Calculated properties

We ran ωB97X-D3(BJ) on gaseous Te(CF3)2⁺ (doublet, cation of: bis(trifluoromethyl)tellurium) and found that its zero-point energy is 0.769 eV.
When the reaction HfCp(NMe2)3 → Hf(C5H5)(NMe2)2* + NMe2* (HfCp(NMe2)3 = (cyclopentadienyl)tris(dimethylamido)hafnium) at a full inhibitor layer of diethyl sulfide (bound by Et2S → C4H9S* + ½ H2; 2.7 per nm²), less one molecule per cell, on Cu (111), bare (A = 1.48 nm² per cell) is calculated with optB88-vdW//r2SCAN+rVV10 (remark: not checked against measurements; an unconfirmed saddle; the inhibitors move aside, over an unknown barrier), the ΔE‡ relative to the separated reactants is 0.49 eV, the activation barrier from the adsorbed state is 1.67 eV and the E_TS(inhibited) − E_TS(uninhibited), each at its best site is 0.89 eV.
We ran HSE06 on r2SCAN geometries on a 3C-SiC crystal (F-43m) with 1.8×10²¹ tellurium atoms per cubic centimeter incorporated on 3.7% of its carbon sites (periodic neutral impurities, r2SCAN lattice of the undoped host, spin-orbit coupling neglected) (remark: this method missed its lab check) and found that its calculated carrier-induced bandgap shift at matched electron density (undoped host, uniform neutralising background) is -0.120 eV, its optical effective mass for the same electron doping modelled by a uniform neutralising background instead of dopants is 0.402 m_e and its unscreened plasma energy ħω_p of the undoped host at the same electron density in jellium is 3.51 eV.
We ran ωB97M-V//ωB97X-D3(BJ) on the dissociation of MoBr(CO)₃⁻ into Mo(CO)₃ and Br⁻ in the gas phase (remark: not checked against measurements) and found that its ΔE_diss(0 K) is 3.15 eV.
We ran HSE06 ΔSCF on r2SCAN geometries on a Ga atom (neighbours O at 1.88, 1.91, 1.97, 2.00 and 2.15 Å; nearest metal Zn at 2.89 Å) in amorphous In-Ga-Zn oxide (In:Ga:Zn = 1:1:2) (defect-free, quenched sample 3) (remark: not checked against measurements; a learned potential made the glass) and found that its core-electron binding energy shift ΔCEBE of Ga 2p from the Ga mean in the defect-free film is 0.42 eV.
When MoO(NH)Cl₂* dissociation to MoOCl₂* + NH* on β-Mo₂N(001) (Mo/N termination) is calculated with RPBE//rev-vdW-DF2, the forward activation barrier from the adsorbed reactant is 1.48 eV.
When the reaction SiH2Cl* → SiH* + HCl(g) (elimination from an adsorbed fragment; the group's Cl leaves with one of its own H atoms) at the two atoms of one dimer (Si-SiH2Cl and Si-H) on otherwise H-covered Si(001)-2×1 (2.36 nm² cell) is calculated with rev-vdW-DF2//r2SCAN+rVV10 (remark: not checked against measurements), the reaction energy including product desorption is 2.63 eV, the pre-desorption reaction energy (to adsorbed products) is 2.41 eV and the desorption energy of the gaseous product is 0.23 eV.
We ran DD-r2SCAN on P on N's site in β-Si3N4 in P63/m (on the N site with 3 Si neighbours at a mean 1.74 Å, net spin 0 μB at charge 0 and 1 μB at charge -1) (remark: one charge is never the lowest (negative U); such values missed their lab check) and found that its Franck–Condon shift d_FC in charge state 0, from the geometry of charge state -1 is 2.00 eV, its dimensionless Huang–Rhys coupling constant S for the defect relaxing in charge state 0 from its charge -1 geometry is 36, its effective phonon energy ħΩ in charge state 0, along the 0/-1 configuration coordinate is 52 meV, its Franck–Condon shift d_FC in charge state -1, from the geometry of charge state 0 is 1.03 eV, its dimensionless Huang–Rhys coupling constant S for the defect relaxing in charge state -1 from its charge 0 geometry is 17 and its effective phonon energy ħΩ in charge state -1, along the 0/-1 configuration coordinate is 54 meV.
When Y in place of Hf at the head-to-tail 90° domain wall on (011) in polar orthorhombic (Pca21) HfO2 (a twin that exchanges b and c, by the operation (a,c,b), charge -1, defect at (0.5, 0.5, 0) of the non-polar parent's cell, one defect per 74 Å² of wall) is calculated with r2SCAN+rVV10, the min. Y bond length (most stable DW site) is 2.16 Å, the Bader charge of Y at its most stable site at the domain wall is 2.25 e, the minimum Y bond length in the lower-energy domain is 2.15 Å and the QTAIM (Bader) net charge of Y in its favored domain is 2.25 e.
When the electron-attachment-induced cleavage of vapor-phase POCl₃ into neutral PCl₃ and the atomic oxygen anion is calculated with r2SCAN-D4//ωB97X-D3(BJ) (remark: not checked against measurements), the minimum energy thermochemically required for the reaction at 0 K is 3.85 eV.
We ran HSE06 on r2SCAN geometries on an In atom (neighbours O at 2.05, 2.15, 2.16 and 2.30 Å; H at 1.85 Å; nearest metal In at 3.22 Å; 1.85 Å from the defect) at an O vacancy holding two H (charge 0; as two H on metals; the missing O was bonded to 2 In, 1 Ga and 1 Zn; nearest metals In at 2.1 Å, In at 2.1 Å, Ga at 2.3 Å, Zn at 2.8 Å and Ga at 3.3 Å) in amorphous In-Ga-Zn-O (In:Ga:Zn = 3:1:2) (remark: such values missed their lab check, which had only other elements; a learned potential made the glass; includes a lasting rearrangement of the glass) and found that its nuclear quadrupole interaction constant C_Q(¹¹⁵In) is 177 MHz and its EFG tensor asymmetry is 0.35.
When a C atom (bonded to H and 2 C; the highest in binding energy of 3 such; one of 2 alike) of gaseous ethylbenzene (PhEt) (single molecule in vacuum) is calculated with PBEsol ΔSCF on r2SCAN+rVV10 geometries, the C 1s ionization potential (IP, relative to vacuum, aligned to one experimental line) is 290.19 eV and the C 1s binding energy shift relative to C bonded to 4 H in gas-phase CH₄ is -0.65 eV.